Calculated properties

a-InGaZnO (In:Ga:Zn = 2:1:3), Zn atom (bonded to 5 O; to 4 O without the defect; 2.30 Å from the defect) at interstitial H (charge -1; as a hydroxyl; nearest metals Zn at 2.3 Å, Zn at 2.4 Å, Ga at 2.7 Å, Zn at 2.9 Å and Ga at 3.0 Å) / HSE06 on r2SCAN geometries (remark: such values missed their lab check; a learned potential made the glass; it may ionize in a larger cell; metals trap two of the electrons, and in HSE06 such forms are almost never as stable as charge +1) / C_Q (e²qQ/h) of ⁶⁷Zn: -13.2 MHz
a-SiO2/a-InGaZnO4 stack (model 2), In atom (bonded to 5 O at 2.09 to 2.36 Å and 1 H at 2.12 Å; bonded to the added H; 0.4 Å into the amorphous InGaZnO4 from the interface) at an O vacancy with added H (charge +1; 1.0 Å into the amorphous InGaZnO4 from the interface) in a stack / r2SCAN ΔSCF on HSE06 geometries (remark: atoms' shifts narrowly missed their lab check; one small model of the interface; includes a wider rearrangement of the stack) / In 3d core-electron binding energy shift (ΔCEBE), zeroed at the interior average of the amorphous InGaZnO4 film without the defect: 0.97 eV
dissociation of SiI3N(C(CH3)(NCH3))(CH3)* into Me-amd* and SiI3* on Co/Si-terminated CoSi2(110), Me-amd: N,N'-dimethylacetamidinate / optB88-vdW//rev-vdW-DF2 (remark: the same calculation in rev-vdW-DF2 missed its lab check; a lower, chelated state may have been missed; the saddle is mainly another motion than the bond's breaking; further bonds break past the saddle) / transition-state energy relative to the adsorbed reactant: 0.32 eV
monoclinic HfO2 with a fluorinated (001) face carrying bridging fluorine at an areal density of 7.6 nm⁻², surface Hf atom (bonded to 4 O and 2 F, and to F of the adsorbate; 1.1 Å below the adsorbate-free surface's top heavy atom) beside intact adsorbed CF4, θ = 0.95 nm⁻² / r2SCAN on r2SCAN+rVV10 geometries (remark: one of several forms of this termination; the surface is metastable, as it has a lower form) / ground-state QTAIM charge of Hf: 2.65 e / atoms-in-molecules (AIM) charge on Hf with the core vacancy present and its charge counted: 2.83 e
adsorbed Ir(CH2CHCH2)(CO) on Ir(100) / r2SCAN+rVV10//rev-vdW-DF2 (remark: the same calculation in rev-vdW-DF2 missed its lab check) / formation energy referenced to solid Ir and gas-phase CH4, H2O and H2: 2.89 eV
clean GaAs(110) surface, etch step COF2(g) → COF (on 1 As) + F (on 1 Ga) (COF2 breaking its C-F bond), periodic slab with a lateral area of 1.35 nm² / r2SCAN+rVV10 (remark: the saddle covers only a later part of the step; charges from the smooth valence density) / net atomic charge of the reacting Ga in the TS from Bader analysis: 0.83 e / net atomic charge of the reacting As in the TS from Bader analysis: -0.32 e / net atomic charge of the reacting C in the TS from Bader analysis: 1.66 e / net atomic charge of the reacting F in the TS from Bader analysis: -0.65 e
α-cristobalite SiO2(101) with 4.9 single silanols per nm², reaction O-GaMe2* + AcOH → O-GaMe(OAc)* + CH4 (co-reactant's ligand exchange; following O-H* + GaMe3 → O-GaMe2* + CH4; the grafted Ga is bonded to one O and one OH of the surface), 1.63 nm² cell / HSE06-D3(BJ)//r2SCAN+rVV10 (remark: r2SCAN+rVV10 missed its lab check on barriers) / forward barrier from the adsorbed state: 0.80 eV / transition state energy E_TS referenced to the non-interacting reactants: -0.21 eV / back-reaction barrier from the surface-bound products: 0.94 eV
the gas-phase protolysis Al(CH3O)(CH3)2 + CH3OH → Al(CH3O)2(CH3) + CH4 / transition-state theory with Eckart tunneling on r2SCAN-D4//ωB97X-D3(BJ) (remark: the same calculation in ωB97M-V missed its lab check on rates; overstated, as the saddle lies below the reactants) / log10 of the high-pressure-limit rate constant (cm³ molecule⁻¹ s⁻¹) at 100 °C: -10.4 / log10 of the high-pressure-limit rate constant (cm³ molecule⁻¹ s⁻¹) at 200 °C: -11.2 / log10 of the high-pressure-limit rate constant (cm³ molecule⁻¹ s⁻¹) at 300 °C: -11.8 / log10 of the high-pressure-limit rate constant (cm³ molecule⁻¹ s⁻¹) at 400 °C: -12.1
Ta(CH3)3Cl2* → Ta(CH3)2Cl2* + CH3* on H-precovered, Al-terminated Al3Ta(110) (17.2 H/nm²), simulation cell of 1.4 nm² in the surface plane / RPBE//rev-vdW-DF2 (remark: the surface itself rearranges; the layer rearranges into a higher form than its reference, and a lower one may exist; the search may have missed a lower arrangement of the layer; may include a further rebuilding of the surface; only an estimate, as no saddle converged; DFT didn't follow the whole path; the reactant is unbound in this method, so this means little) / transition-state energy relative to the adsorbed reactant: 1.30 eV
MgO, Ti_{Mg}-V_{Mg} complex, charge 0, atom: O with 1 Ti at 2.00 Å and 5 Mg at 2.14 to 2.25 Å, 2.0 Å from the defect / r2SCAN meta-GGA / O Bader charge q (ground state): -1.54 e / O Bader charge variation ΔQ with respect to the perfect lattice: 0.13 e
initially bare rutile GeO2(110), after replacing 1.9 O per nm² by S, reaction O(surface) + 1/2 S2(g) → S(surface) + 1/2 O2(g), 1.07 nm² cell / HSE06//r2SCAN+rVV10 (remark: not checked against measurements; sensitive to the slab's thickness) / coverage-averaged reaction energy, 0 → this coverage: 1.70 eV
polar orthorhombic (Pca21) HfO2 with Sc on 6.25% of the cation sites and compensating vacancies on 1.56% of the O sites, (001) thin film, in-plane biaxial strain -1%, one Hf30Sc2O63 quasirandom supercell, homogeneous ferroelectric switching along the polar/spacer layer-exchange path / r2SCAN+rVV10 (remark: this method missed its lab check; real films switch at far lower fields) / intrinsic coercive field from the maximum slope of the switching path, forward: 15.9 MV/cm / intrinsic coercive field from the maximum slope of the switching path, backward: 14.8 MV/cm
bare (0001)-oriented β-Si3N4 surface, band of the Si-C stretch of CH3 bonded to two Si (one mode per cell) at the reacting site after the step SiMe3(NMe2) → SiMe3* + NMe2*, lateral cell size 1.5 nm² / r2SCAN+rVV10 (remark: not checked against measurements; the product may have lower forms; less sure, as it couples to atoms that were held) / surface-normal component of the infrared intensity per cell: 0.1 km/mol
adsorbate-free Co (0001) facet, surface Co atom (bonded to 9 Co, and to 2 C of the adsorbate; 0.3 Å above the adsorbate-free surface's top heavy atom) beside the adsorbed product of the step W(CO)5* → W(CO)4* + CO* (earlier: W(CO)6 dissociates at its bond to CO), θ = 1.19 nm⁻² / r2SCAN ΔSCF on r2SCAN+rVV10 geometries (remark: its lab check passed, but had no case like this; its calibration, in a metal, may not carry over; the product may have lower forms; about the mean of a spin-split line) / Co 2p3/2 binding energy (referenced to the Fermi level, calibrated to one measured line): 778.65 eV
B on Si's site with added H near the interface of nitrided SiO2 on 4H-SiC(11-20), site 1.9 Å into 4H-SiC from slab interface 1 / r2SCAN meta-GGA (remark: one site in one model; not checked against measurements) / H trapping energy relative to the H interstitial 6.8 Å into 4H-SiC (positive = bound), E_F = E_V of 4H-SiC: 2.71 eV / binding energy (positive if bound) relative to interstitial H 6.8 Å into the 4H-SiC, Fermi level at mid-gap of 4H-SiC: 3.11 eV / hydrogen binding energy (> 0 if bound) relative to the interstitial 6.8 Å within 4H-SiC, E_F at the CBM of 4H-SiC: 0.67 eV
wurtzite AlN (P63mc), Ca on Al's site next to Mg on Al's site, charge -1, spin 1/2, about Cs symmetry, nucleus: Al with 4 N at 1.89 Å, 4.15 Å from the atom with the most spin, mean of 2 alike / DD-PBE0 on HSE06 geometries / ²⁷Al C_Q: 0.92 MHz / spin-up minus spin-down electron count in the atom's Voronoi cell: 0.000 electrons
monoclinic ZrO2, Nb_{Zr}-V_{O} complex, charge 0, spin 1/2, on the O site with 4 Zr at a mean 2.21 Å, about C1 symmetry, nucleus: Zr with 7 O at 2.05 to 2.28 Å, 3.41 Å from the atom with the most spin / PBEsol on HSE06 geometries (remark: hardly checked against measurements for such a metal; the isotropic part is numerically unsure by about 3 MHz; the isotropic part lacks core polarization) / a_iso(⁹¹Zr): -9.06 MHz
adsorbate-free Ni (111) facet, C atom (in C2H5Zn; bonded to 3 H and C) of the adsorbed product of the step ZnEt2 → ZnEt* + Et*, θ = 1.20 nm⁻² / r2SCAN on r2SCAN+rVV10 geometries (remark: the product may have lower forms; the hole is probably overscreened in this small cell; a charge-transfer final state, so the main line may lie higher) / atoms-in-molecules (AIM) charge on C with the core vacancy present and its charge counted: -1.09 e / gain in QTAIM electron population of the adsorbate due to the core hole (exaggerates the charge transfer): 0.55
Si, Pt_{Si}-Na_{i} complex, charge 0, spin 1/2, about C1 symmetry, nucleus: Si with 4 Si at 2.35 to 2.50 Å and 1 Na at 2.74 Å, 3.89 Å from the atom with the most spin / r2SCAN on HSE06 geometries (remark: the ground state is unsure) / spin-up minus spin-down electron count in the atom's Voronoi cell: 0.035 electrons
ZnSe, point defect Ge_{Zn}, q = +2, defect density 1×10²⁰ cm⁻³, without phonon-carrier scattering / HSE06 (partly with r2SCAN force constants) + T-matrix and Boltzmann transport (remark: the same calculation in r2SCAN missed its lab check on dopants that give free carriers; the change in the bonds probably reaches beyond the atoms calculated) / lattice thermal conductivity κ_L at room temperature in the mass-only approximation for defect scattering: 17.5 W m⁻¹ K⁻¹
Cu-on-Ga substitutional defect near the amorphous Al2O3/amorphous InGa3Zn2O8 heterointerface, a-InGa3Zn2O8 side, 0.4 Å from interface 1, site with 4 O nearest neighbors / HSE06 hybrid DFT (remark: one site in one model) / total spin moment in charge state 0: 0.00 μB / nearest-neighbor distance of the Cu atom, to O, charge state 0: 1.801 Å / intrinsic atomic orbital (IAO) partial charge of Cu in charge state 0: 1.45 e
amorphous ternary oxide containing indium and zinc in a mole ratio of 5 to 1, O atom (bonded to 4 In; 2.85 Å from the defect) at an O vacancy holding one H (charge +1; as H on metal; the missing O was bonded to 3 In; nearest metals In at 2.1 Å, In at 2.3 Å, In at 2.4 Å, Zn at 3.1 Å and In at 3.8 Å) / r2SCAN meta-GGA (remark: not checked against measurements; a learned potential made the glass; without the cell's charged background, about 0.2 eV higher per unit of positive charge; with the core hole its sign may differ) / O 1s XPS binding energy shift (initial-state approximation) referenced to the mean of all O sites in the defect-free film: 0.11 eV / O 1s binding energy shift without final-state effects, relative to the same atom in the absence of the defect: 0.09 eV
bare (111) slab of bixbyite-phase In2O3, Cl atom (in Cl3Si; bonded to Si; Cl-Si 2.10 Å) of reacted SiCl4 (split into Cl3Si (on O) and Cl (on In)), θ = 0.56 nm⁻² / r2SCAN+rVV10 (remark: other products may be lower) / z coordinate relative to the highest non-hydrogen atom of the slab without adsorbate: 1.6 Å
CHOH adsorbed on the (111) face of rhodium after preadsorption of 1.9 C5H4CH3 groups per nm², simulation cell of 1.57 nm² in the surface plane / rev-vdW-DF2 (remark: this method missed its lab check on clean surfaces; the clean surface's cell may differ in width) / change in adsorption energy relative to the clean surface (positive = weaker binding): 0.00 eV
α-Al2O3 (R-3c), Ga_{Al}-Y_{Al} complex, charge +1, spin 1/2, about C1 symmetry, nucleus: O with 2 Al at 1.86 to 1.94 Å, 1 Ga at 1.94 Å and 1 Y at 2.13 Å, 2.32 Å from the atom with the most spin / HSE06 hybrid DFT / ¹⁷O isotropic hyperfine coupling constant: -29.8 MHz / ¹⁷O anisotropic hfi parameter (A∥ − a)/2: -22.7 MHz / ¹⁷O nuclear quadrupole coupling e²Qq/h: 2.74 MHz / η_EFG: 0.69 / spin-up minus spin-down electron count in the atom's Voronoi cell: 0.129 electrons / site-projected net spin of s character (PAW sphere): 0.005 electrons
isolated P adatom on clean β-Mo2N(001) / transition-state theory on r2SCAN+rVV10 with rev-vdW-DF2's prefactor (remark: this method missed its lab check on barriers; the slab's magnetism may be an artefact) / hop frequency per pathway in the easiest direction at 25 °C: 2.3e-26 s⁻¹ / hop frequency per pathway in the easiest direction at 100 °C: 1.2e-18 s⁻¹ / hop frequency per pathway in the easiest direction at 250 °C: 7.8e-10 s⁻¹ / hop frequency per pathway in the easiest direction at 400 °C: 5.9e-05 s⁻¹
MoP (P-6m2), Nb diffusing interstitially / optB86b-vdW on r2SCAN geometries (remark: not checked against measurements) / migration barrier within the (001) plane: 1.35 eV / migration barrier in all three dimensions: 1.63 eV / transition-state solution energy of Nb, highest saddle, vs. elemental bulk Nb: 7.89 eV / energy cost of the true interstitial over the most stable form, where it replaces a host atom on its site: 0.62 eV / migration barrier for purely interstitial diffusion, without occupying a host lattice site: 0.73 eV
reaction [Zr(OH)2(H2O)6]²⁺ + C6H6O ⇌ [Zr(C6H5O)(OH)(H2O)6]²⁺ + H2O in aqueous solution, ligand, in any protonation state: phenolate / ωB97M-V/C-PCM//B3LYP-D4 with no outer waters (remark: not checked against measurements, and ωB97M-V/SMD's mean absolute error on binding constants is 9.3 log units) / decimal logarithm of the equilibrium constant K at 25 °C: 1.6
surface dissociation step HfH(NH2)Cl* + * → Hf(NH2)Cl* + H* on Hf/N-terminated HfN(100) / RPBE//rev-vdW-DF2 (remark: this method puts whole depositions too far uphill) / ΔE_r (each adsorbed species calculated separately): 0.26 eV
reaction Ru(dmbd)(CO)3(g) + 6 AlH3(N(CH3)3)(g) → RuAl6(s) + 6 N(CH3)3(g) + 2 CH3CHCH2(g) + 3 CO(g) + 8 H2(g), dmbd: 2,3-dimethylbutadiene / ωB97M-V with measured sublimation enthalpies and rev-vdW-DF2's formation energy of the solid (remark: this method missed its lab check) / ΔH_298K for the reaction: 0.10 eV
surface reaction NH3(ads) + O(ads) → NH2(ads) + OH(ads) on Si/Ti-terminated Ti5Si3(0001) / harmonic transition-state theory on optB88-vdW//rev-vdW-DF2 (remark: the same calculation in rev-vdW-DF2 missed its lab check on barriers; the program warned about an electronic state; an adsorbed atom has sunk below the surface) / log10 of the forward rate constant in s⁻¹ at 200 °C, per site at unit coverages: -7.5 / log10 of the forward rate constant in s⁻¹ at 300 °C, per site at unit coverages: -4.0 / log10 of the forward rate constant in s⁻¹ at 400 °C, per site at unit coverages: -1.5
a-InGaZnO (In:Ga:Zn = 2:1:2), O atom (bonded to 1 In, 1 Ga and 1 Zn; 3.14 Å from the defect) at interstitial H (charge -1; as H on metal; nearest metals In at 1.8 Å, In at 2.2 Å, Ga at 2.7 Å, Zn at 2.8 Å and Ga at 2.9 Å) / r2SCAN meta-GGA (remark: not checked against measurements; a learned potential made the glass; usually not the lowest form at this charge; without the cell's charged background, about 0.2 eV higher per unit of positive charge; with the core hole its sign may differ) / O 1s XPS binding energy shift (initial-state approximation) referenced to the mean of all O sites in the defect-free film: -0.26 eV / O 1s binding energy shift without final-state effects, relative to the same atom in the absence of the defect: -0.20 eV